Calculated properties

Task: estimate the r²SCAN result for AlO2Pd [P6_3/mmc].
Answer: volume 10.4 Å³ per atom

Task: estimate the HSE result for Na3O4Ta [C2/m].
Answer: volume 12.3 Å³ per atom